Computed values

crystal; symmetry; system; theory; remark; result; lab value
Hf₂N₂Se; P6₃/mmc, #194; nitrogen self-interstitial (Nᵢ); DFT-HSE06; -; "transition level above valence band (+1/-1) 0.47 eV; transition level below conduction band (+1/-1) 1.00 eV; transition level above valence band (-1/-3) 1.17 eV; transition level below conduction band (-1/-3) 0.30 eV"; -
8H-SiC; -; substitutional nitrogen on the carbon site (N_C), site 2b at 1/3 2/3 0.84; DD-RSH-CAM; further charges may be stable; "transition level above valence band (+1/0) 2.83 eV; transition level below conduction band (+1/0) 0.05 eV"; "SiC (4H, P63mc): defect level below the conduction band 0.054 eV (for N, donor, hexagonal site); SiC (6H, P63mc): defect level below the conduction band 142.4 meV (for N, donor, k2 site)"
calcium aluminum oxide CaAl₄O₇; C2/c, #15; vacancy on the aluminum sublattice (V_Al), site 8f at 0.12 0.44 0.74; r2SCAN with HSE06 band edges; -; "transition level above valence band (+2/+1) 0.31 eV; transition level below conduction band (+2/+1) 5.52 eV; transition level above valence band (+1/0) 1.27 eV; transition level below conduction band (+1/0) 4.56 eV; transition level above valence band (0/-1) 1.59 eV; transition level below conduction band (0/-1) 4.23 eV"; -
Mg₂TeSe; Cm, #8; substitutional fluorine on the selenium site (F_Se), site 2a at 0.93 0 0.29; DFT-HSE06; further charges may be stable; "transition level above valence band (+1/-1) 2.36 eV; transition level below conduction band (+1/-1) 0.65 eV"; -
BaY2Te4; Pnma; Y on Ba's site; DFT-HSE06; -; "transition level above valence band (+1/0) 1.38 eV; transition level below conduction band (+1/0) 0.03 eV"; -
kyawthuite (BiSbO4); C2/c; Bi vacancy; r2SCAN with HSE06 band edges; further charges may be stable; "transition level above valence band (+3/+2) 0.50 eV; transition level below conduction band (+3/+2) 3.80 eV; transition level above valence band (+2/+1) 0.71 eV; transition level below conduction band (+2/+1) 3.58 eV; transition level above valence band (+1/-1) 1.44 eV; transition level below conduction band (+1/-1) 2.85 eV"; -
hafnium zirconium oxide HfZrO₄; Pc, #7; substitutional lanthanum on the zirconium site (La_Zr), an ordered alloy; PBE0; -; transition level above valence band (0/-1) 1.12 eV; -
GeAsSe; C2/m, #12; vacancy on the selenium sublattice (V_Se); r2SCAN+rVV10 with HSE06 band edges; -; "transition level above valence band (0/-1) 0.98 eV; transition level below conduction band (0/-1) 0.10 eV"; -
Ga2SiSe; I-42d; Si on Ga's site; DD-RSH-CAM; -; "transition level above valence band (+1/0) 1.61 eV; transition level below conduction band (+1/0) 0.21 eV; transition level above valence band (0/-1) 1.71 eV; transition level below conduction band (0/-1) 0.12 eV"; -
zinc indium selenide Zn₃In₂Se₆; R3, #146; substitutional aluminum on the zinc site (Al_Zn); r2SCAN+rVV10 with HSE06 band edges; -; "transition level above valence band (+1/0) 1.86 eV; transition level below conduction band (+1/0) 0.02 eV"; -
monoclinic Cu₂SiS₃; -; substitutional nickel on the copper site (Ni_Cu), site 4a at 0 0.25 0.5; DD-RSH-CAM; -; "transition level above valence band (+1/0) 1.50 eV; transition level below conduction band (+1/0) 1.45 eV"; -
Sn₂Ag₃Si₃P₆; I4̄3m, #217; substitutional germanium on the phosphorus site (Ge_P); DFT-HSE06; -; "transition level above valence band (0/-1) 0.02 eV; transition level below conduction band (0/-1) 0.49 eV"; -